HfAg8 intermetallic (space group I4/mmm, no. 139) by MACE-MPA-0 (machine-learned potential) → shear modulus (VRH average) 26.52 GPa, Young's modulus E in the Hill approximation 72.42 GPa, elastic constant C11 128.2 GPa, elastic constant C12 56.94 GPa, elastic constant C13 83.02 GPa, elastic constant C33 105.5 GPa
AgCo2NiF8 (silver cobalt nickel fluoride) (space group Cmmm, no. 65), (010)-oriented surface, 10.2 Å film by r2SCAN+rVV10 (remark: not the ground state) → largest atomic spin magnetic moment 2.934 μB
TaNb7N4 (space group P3m1) by optB88-vdW → DOS near EF (about ±0.4 eV) 0.435 states/eV per atom
ordered Rb0.5K0.5C(010) surface (space group Pnma, no. 62), 5.7 Å film by r2SCAN+D3(BJ)-ATM → ionisation energy 3.49 eV
Ge7S3Se2Te2 (space group P1, no. 1), arsenic incorporated on the tellurium sublattice (site 2 of 2), 1 in 4 by GGA-PBEsol → ΔE_sub 0.28 eV
Ba2CdB2O6, (100) film, about 8 Å thick, with Pb for the outermost Ba by EV93 → CBM depth below vacuum 2.31 eV
WO2 (space group Fm-3m), (110) surface, 6.9 Å film by OFR2 (remark: doubtful: it includes the strain energy of another functional's geometry) → surface energy 1.07 J m-2
Mg3BN3(0001) surface (space group P63/m, no. 176), 4.5 Å film by r2SCAN+D4 → ionisation energy 4.96 eV
Mg4Zn3 intermetallic (space group P63/m, no. 176), (0001)-oriented surface, 11.5 Å film by optB88-vdW → work function Φ 3.44 eV
IrRhNi2Al4 intermetallic (space group R-3m, no. 166), (11-20)-oriented surface, 10.4 Å film by HSE06 → work function Φ 4.98 eV
epsilon-FeSi-type NiSi, rhodium incorporated on the silicon sublattice, 1 in 16 by GGA-PBEsol → ΔE_sub -1.62 eV
NbW intermetallic (space group Fd-3m, no. 227), (111)-oriented surface, 7.4 Å film by r²SCAN → calculated bandgap energy 0.00 eV
Ca2Hf3ZrIr4 intermetallic (space group C222, no. 21) by r²SCAN → calculated bandgap energy 0.00 eV
Cd3HgSeTe3 (space group P3m1, no. 156), antimony incorporated on the tellurium sublattice (next to 4 Cd), 1 in 12 by PBEsol+D3 (remark: doubtful: it includes the strain energy of another functional's geometry) → ΔE_sub 1.45 eV
CdSiAsP (space group I212121, no. 24), neutral phosphorus vacancy, 32-atom cell by HSE06 → calculated largest energy gap near the Fermi level 0.329 eV, calculated energy gap between occupied and unoccupied states 0.000 eV
Hf2Nb2In intermetallic (space group I4/mmm, no. 139), magnesium incorporated on the indium sublattice, 1 in 5 by vdW-DF2 → DOS near EF (about ±0.4 eV) 0.914 states/eV per atom